| Compound | Case | Method | Remark | Result |
|---|---|---|---|---|
| a-SiO2 with a surface OH coverage of 4.1 per nm² | reaction O-H* + MoOCl4 → O-MoOCl3* + HCl at a full inhibitor layer of acetic acid (bound by AcOH + OH* → C2H3O2* + H2O; 3.4 per nm²), less one molecule per cell,, surface cell area 1.45 nm², p = 10 Pa | transition-state theory on HSE06-D3(BJ)//r²SCAN+rVV10 | not checked against measurements; one patch of a glass that a learned potential made; the slab has a lower form; with estimated vibrations | Arrhenius activation energy of the reaction from the adsorbed state (400 °C) 1.14 eV; log10 of the rate constant of the reaction from the adsorbed state in s⁻¹ (400 °C) 4.7; log10 of the reverse rate constant in s⁻¹ (400 °C) 6.3; log10 of the reaction probability per collision (400 °C) -5.5 |
| amorphous Si3N4 with 4.3 NH2 and 4.3 NH per 100 Å² of surface | reaction N-H* + HfCl4 → N-HfCl3* + HCl at a full inhibitor layer of 1,2,4-triazole (bound by triazole + NH2* → C2H2N3* + NH3; 3.4 per nm²), surface cell area 1.16 nm², p = 10 Pa | transition-state theory on r²SCAN+rVV10 | not checked against measurements; its edge-sharing tetrahedra may be unusually reactive; one patch of a glass that a learned potential made; the slab has a lower form; with estimated vibrations | Arrhenius activation energy of the reaction from the adsorbed state (250 °C) 2.04 eV; log10 of the prefactor of the reaction from the adsorbed state in s⁻¹ (250 °C) 13.1; log10 of the rate constant of the reaction from the adsorbed state in s⁻¹ (250 °C) -6.5; log10 of the reverse rate constant in s⁻¹ (250 °C) 8.1; Arrhenius activation energy of desorption of the gaseous product (250 °C) 0.31 eV; log10 of the prefactor of desorption of the gaseous product in s⁻¹ (250 °C) 15.8 |
| bare (110) face of molybdenum | reaction MoOF4 → MoOF3* + F* at a full inhibitor layer of aniline (bound by aniline → C6H6N* + ½ H2; 2.6 per nm²), surface cell area 1.54 nm², p = 10 Pa | transition-state theory on r²SCAN+rVV10 | not checked against measurements; each molecule is taken to wait as the bound ion; the adsorbed precursor is ionized, so this holds only at about one per cell; the inhibitors move aside, over an unknown barrier; the top may be a constrained point on the way into the layer; with estimated vibrations | Arrhenius activation energy of the reaction from the adsorbed state (400 °C) 1.24 eV; log10 of the prefactor of the reaction from the adsorbed state in s⁻¹ (400 °C) 12.0; log10 of the rate constant of the reaction from the adsorbed state in s⁻¹ (400 °C) 2.7; log10 of the forward rate per site in s⁻¹, ignoring the reverse reaction (400 °C) 2.6 |
| a-HfO2 with a surface OH coverage of 6.7 per nm² | reaction MoOF4 → MoOF3* + F*, surface cell area 1.19 nm², p = 10 Pa | transition-state theory on r²SCAN+rVV10 | this method missed its lab check on sticking probabilities; a higher saddle may lie on the way; includes a rearrangement of the surface; one patch of a glass that a learned potential made; other bonds change too; the adsorbed molecule has a nearly broken bond | Arrhenius activation energy of the reaction from the adsorbed state (250 °C) 0.93 eV; log10 of the prefactor of the reaction from the adsorbed state in s⁻¹ (250 °C) 13.8; log10 of the rate constant of the reaction from the adsorbed state in s⁻¹ (250 °C) 4.9; log10 of the forward rate per site in s⁻¹, ignoring the reverse reaction (250 °C) 4.1 |